the reaction CH3C(CH2)C(CH2)(CH3)O* + O* → CH3C(CH)C(CH2)(CH3)O* + OH* on Ru(0001) was studied in harmonic transition-state theory on rev-vdW-DF2 (remark: this method missed its lab check on barriers), where its lg(k_f/s⁻¹) at 200 °C, site-normalised, unit coverages equals -2.0, its lg(k_f/s⁻¹) at 300 °C, site-normalised, unit coverages equals 0.7, its lg(k_f/s⁻¹) at 400 °C, site-normalised, unit coverages equals 2.6 and its 300 °C reverse rate constant per site at unit coverages, log10(k/s⁻¹) equals 3.6. Within harmonic transition-state theory on RPBE//rev-vdW-DF2, the dissociation of adsorbed SiH₄ into adsorbed SiH₃ and H on Si-precovered Mo(110) (10.7 Si atoms per nm²) (simulation cell of 1.12 nm² in the surface plane) (remark: the reactant is unbound in this method, so this means little) is found to have a log10 k_f(200 °C) in s⁻¹ of 8.9, a log10 k_f(300 °C) in s⁻¹ of 9.3 and a log10 k_f(400 °C) in s⁻¹ of 9.6. CH₃CH(CH₃)NCCH₂(a) → CH₃C(CH₃)NCCH₂(a) + H(a) on the Si-terminated (111) face of CoSi₂ was studied in harmonic transition-state theory on optB88-vdW//rev-vdW-DF2 (remark: the same calculation in rev-vdW-DF2 missed its lab check on barriers), where its log10 k_f(200 °C) in s⁻¹ equals 1.5, its log10 k_f(300 °C) in s⁻¹ equals 3.5, its log10 k_f(400 °C) in s⁻¹ equals 4.9, its 300 °C reverse rate constant per site at unit coverages, log10(k/s⁻¹) equals 7.4 and its log10 of the probability of reaction per surface impingement from the gas at 300 °C equals 0.0. BO* dissociation to B* and O* on the Ir(111) surface was studied in harmonic transition-state theory on rev-vdW-DF2 (remark: this method missed its lab check on barriers), where its log10 k_f(200 °C) in s⁻¹ equals -11.8, its log10 k_f(300 °C) in s⁻¹ equals -7.7, its log10 k_f(400 °C) in s⁻¹ equals -4.9 and its 300 °C reverse rate constant per site at unit coverages, log10(k/s⁻¹) equals 3.1. the reaction Ti(CH3CH(CH3)O)2* → Ti(CH3CH(CH3)O)* + CH3CH(CH3)O* on Al-terminated γ-TiAl(110) was studied in harmonic transition-state theory on rev-vdW-DF2 (remark: this method missed its lab check on barriers), where its log10 k_f(200 °C) in s⁻¹ equals -0.3, its log10 k_f(300 °C) in s⁻¹ equals 2.1, its log10 k_f(400 °C) in s⁻¹ equals 3.7 and its 300 °C reverse rate constant per site at unit coverages, log10(k/s⁻¹) equals 8.8. Within harmonic transition-state theory on r2SCAN+rVV10//rev-vdW-DF2, the reaction cyclo[C(CHCH2)CHCHCHCH]* → cyclo[C(CHCH)CHCHCHCH]* + H* on Rh(111) (remark: the same calculation in rev-vdW-DF2 missed its lab check on barriers; the slab's lower magnetic state isn't used) is found to have a log10 k_f(200 °C) in s⁻¹ of 9.0, a log10 k_f(300 °C) in s⁻¹ of 9.7, a log10 k_f(400 °C) in s⁻¹ of 10.2 and a 300 °C reverse rate constant per site at unit coverages, log10(k/s⁻¹) of 7.9. Within harmonic transition-state theory on optB88-vdW//rev-vdW-DF2, the carbon-depositing step CCN* → CN* + C* on silicon-terminated NiSi₂(111) (remark: the same calculation in rev-vdW-DF2 missed its lab check on barriers) is found to have a log10 k_f(200 °C) in s⁻¹ of -5.7, a log10 k_f(300 °C) in s⁻¹ of -2.2, a log10 k_f(400 °C) in s⁻¹ of 0.2 and a 300 °C reverse rate constant per site at unit coverages, log10(k/s⁻¹) of 4.8. Within harmonic transition-state theory on optB88-vdW//rev-vdW-DF2, the reaction Ru(Me-amd)* → Ru(CH3NC(CH3)NCH2)* + H* on Ru/Si-terminated CsCl-type RuSi(110) (Me-amd: N,N'-dimethylacetamidinate) (remark: the same calculation in rev-vdW-DF2 missed its lab check on barriers) is found to have a log10 k_f(200 °C) in s⁻¹ of 3.4, a log10 k_f(300 °C) in s⁻¹ of 5.0, a log10 k_f(400 °C) in s⁻¹ of 6.1 and a 300 °C reverse rate constant per site at unit coverages, log10(k/s⁻¹) of 6.8. the reaction CH3N* → CH3* + N* on Al/Ir-terminated IrAl(110) was studied in harmonic transition-state theory on RPBE//rev-vdW-DF2, where its log10 k_f(200 °C) in s⁻¹ equals -7.1, its log10 k_f(300 °C) in s⁻¹ equals -3.5, its log10 k_f(400 °C) in s⁻¹ equals -1.0 and its 300 °C reverse rate constant per site at unit coverages, log10(k/s⁻¹) equals 0.3. Within harmonic transition-state theory on rev-vdW-DF2, the conversion of adsorbed Al(C₂H₅)₂ and adsorbed TaF₅ into adsorbed Al(C₂H₅)₂F and adsorbed TaF₄ on Al-terminated Al₃Ta(110) (remark: this method missed its lab check on barriers) is found to have a lg(k_f/s⁻¹) at 200 °C, site-normalised, unit coverages of 11.9, a lg(k_f/s⁻¹) at 300 °C, site-normalised, unit coverages of 11.9, a lg(k_f/s⁻¹) at 400 °C, site-normalised, unit coverages of 11.9 and a 300 °C reverse rate constant per site at unit coverages, log10(k/s⁻¹) of 5.3. Within harmonic transition-state theory on r2SCAN+rVV10//rev-vdW-DF2, CH₃NH* dissociation to CH₃* + NH* on β-Mo₂N(001) (Mo/N termination) (remark: the same calculation in rev-vdW-DF2 missed its lab check on barriers) is found to have a log10 k_f(200 °C) in s⁻¹ of -3.8, a log10 k_f(300 °C) in s⁻¹ of -0.8, a log10 k_f(400 °C) in s⁻¹ of 1.3 and a 300 °C reverse rate constant per site at unit coverages, log10(k/s⁻¹) of -6.4. the reaction Co(iPr-amd)* + H* → Co* + HiPr-amd* on Co/Si-terminated CoSi(100) (HiPr-amd: N,N'-diisopropylacetamidine, iPr-amd: N,N'-diisopropylacetamidinate) was studied in harmonic transition-state theory on r2SCAN+rVV10//rev-vdW-DF2 (remark: the same calculation in rev-vdW-DF2 missed its lab check on barriers; the energy of spin polarization is rev-vdW-DF2's; may be too high, as its change with spin is borrowed; only an estimate, as no saddle converged; the slab's lower magnetic state isn't used), where its lg(k_f/s⁻¹) at 200 °C, site-normalised, unit coverages equals -10.3, its lg(k_f/s⁻¹) at 300 °C, site-normalised, unit coverages equals -6.0, its lg(k_f/s⁻¹) at 400 °C, site-normalised, unit coverages equals -3.0 and its 300 °C reverse rate constant per site at unit coverages, log10(k/s⁻¹) equals 1.9. the reaction HCl* → Cl* + H* on Si-terminated tetragonal MoSi2(112) precovered with 4.8 Cl per nm² (simulation cell of 1.24 nm² in the surface plane) was studied in harmonic transition-state theory on r2SCAN+rVV10//rev-vdW-DF2 (remark: the same calculation in rev-vdW-DF2 missed its lab check on clean surfaces' barriers; the surface itself rearranges; the layer rearranges into a higher form than its reference, and a lower one may exist), where its log10 k_f(200 °C) in s⁻¹ equals 8.5, its log10 k_f(300 °C) in s⁻¹ equals 9.2, its log10 k_f(400 °C) in s⁻¹ equals 9.7, its 300 °C reverse rate constant per site at unit coverages, log10(k/s⁻¹) equals 0.2 and its log10 of the reactive sticking coefficient at 300 °C, neglecting site blocking by the layer equals -3.7. the reaction AlH3(N(CH3)3)* → AlH3* + N(CH3)3* on Al/Ni-terminated NiAl(110) precovered with 2.4 acac per nm² (1.64 nm² cell, acac: acetylacetonate) was studied in harmonic transition-state theory on rev-vdW-DF2 (remark: this method missed its lab check on clean surfaces' barriers; may be too fast, as any rise to the separated fragments isn't counted), where its log10 k_f(200 °C) in s⁻¹ equals 9.0, its log10 k_f(300 °C) in s⁻¹ equals 9.8, its log10 k_f(400 °C) in s⁻¹ equals 10.4 and its log10 of the reactive sticking coefficient at 300 °C, neglecting site blocking by the layer equals 0.0. Within harmonic transition-state theory on r2SCAN+rVV10//rev-vdW-DF2, TiHF* → TiF* + H* on N/Ti-terminated TiN(100) (remark: the same calculation in rev-vdW-DF2 missed its lab check on barriers) is found to have a log10 k_f(200 °C) in s⁻¹ of -5.4, a log10 k_f(300 °C) in s⁻¹ of -2.2, a log10 k_f(400 °C) in s⁻¹ of 0.1 and a 300 °C reverse rate constant per site at unit coverages, log10(k/s⁻¹) of 9.1. Within harmonic transition-state theory on RPBE//rev-vdW-DF2, the reaction AlHF2* → AlHF* + F* on Al-terminated RuAl(100) is found to have a log10 k_f(200 °C) in s⁻¹ of 3.8, a log10 k_f(300 °C) in s⁻¹ of 5.4, a log10 k_f(400 °C) in s⁻¹ of 6.5, a 300 °C reverse rate constant per site at unit coverages, log10(k/s⁻¹) of 7.9 and a log10 of the probability of reaction per surface impingement from the gas at 300 °C of 0.0. Within harmonic transition-state theory on RPBE//rev-vdW-DF2, CH₂CHC(ads) → CHCHC(ads) + H(ads) on TiSi(210) (Si termination, b < c < a setting) is found to have a log10 k_f(200 °C) in s⁻¹ of 3.1, a log10 k_f(300 °C) in s⁻¹ of 4.8, a log10 k_f(400 °C) in s⁻¹ of 5.9 and a 300 °C reverse rate constant per site at unit coverages, log10(k/s⁻¹) of 7.2. the reaction H2* → 2 H* on Al-terminated θ-CuAl2(001) precovered with 15.7 Al per nm² (1.46 nm² cell) was studied in harmonic transition-state theory on optB88-vdW//rev-vdW-DF2 (remark: the same calculation in rev-vdW-DF2 missed its lab check on clean surfaces' barriers; a stray imaginary mode, so a lower structure may lie near; the surface itself rearranges), where its log10 k_f(200 °C) in s⁻¹ equals 2.4, its log10 k_f(300 °C) in s⁻¹ equals 3.6 and its log10 k_f(400 °C) in s⁻¹ equals 4.4. CHNH_ad → CH_ad + NH_ad on NiSi(010) (Ni/Si-term., b < a < c) was studied in harmonic transition-state theory on RPBE//rev-vdW-DF2, where its log10 k_f(200 °C) in s⁻¹ equals -0.7, its log10 k_f(300 °C) in s⁻¹ equals 1.7, its log10 k_f(400 °C) in s⁻¹ equals 3.4 and its 300 °C reverse rate constant per site at unit coverages, log10(k/s⁻¹) equals -3.9. the reaction Ir(CH2CHCH2)(CH2CHCH)* → Ir(CH2CHCH2)* + CH2CHCH* on Si-terminated IrSi(011) (axes b < a < c) was studied in harmonic transition-state theory on RPBE//rev-vdW-DF2 (remark: the barrier may be too low, as DFT didn't follow the whole path), where its log10 k_f(200 °C) in s⁻¹ equals 11.0, its log10 k_f(300 °C) in s⁻¹ equals 11.5, its log10 k_f(400 °C) in s⁻¹ equals 11.9 and its 300 °C reverse rate constant per site at unit coverages, log10(k/s⁻¹) equals 5.6. the reaction WOF4* → WF4* + O* on Si-terminated tetragonal WSi2(112) was studied in harmonic transition-state theory on rev-vdW-DF2 (remark: this method missed its lab check on barriers; a lower path, on which other bonds change too, may exist; only an estimate, as no saddle converged), where its log10 k_f(200 °C) in s⁻¹ equals -2.7, its log10 k_f(300 °C) in s⁻¹ equals -0.2, its log10 k_f(400 °C) in s⁻¹ equals 1.6 and its log10 of the probability of reaction per surface impingement from the gas at 300 °C equals -11.9. Within harmonic transition-state theory on optB88-vdW//rev-vdW-DF2, COOH(ads) → CO(ads) + OH(ads) on RhSi(011) with Si termination, MnP structure type, axes b < a < c (remark: the same calculation in rev-vdW-DF2 missed its lab check on barriers; the saddle is mainly another motion than the bond's breaking) is found to have a log10 k_f(200 °C) in s⁻¹ of 4.7, a log10 k_f(300 °C) in s⁻¹ of 6.3, a log10 k_f(400 °C) in s⁻¹ of 7.3 and a 300 °C reverse rate constant per site at unit coverages, log10(k/s⁻¹) of -4.2. Within harmonic transition-state theory on RPBE//rev-vdW-DF2, PH* + * → H* + P* on Si-terminated Mo₃Si(110), with * a surface site is found to have a log10 k_f(200 °C) in s⁻¹ of 11.5, a log10 k_f(300 °C) in s⁻¹ of 11.8, a log10 k_f(400 °C) in s⁻¹ of 12.1 and a 300 °C reverse rate constant per site at unit coverages, log10(k/s⁻¹) of 11.4. the elementary step CH₂CHCH* + * → CHCHCH* + H* on Ni(111) was studied in harmonic transition-state theory on RPBE//rev-vdW-DF2, where its log10 k_f(200 °C) in s⁻¹ equals 8.9, its log10 k_f(300 °C) in s⁻¹ equals 9.6, its log10 k_f(400 °C) in s⁻¹ equals 10.2 and its 300 °C reverse rate constant per site at unit coverages, log10(k/s⁻¹) equals 8.4.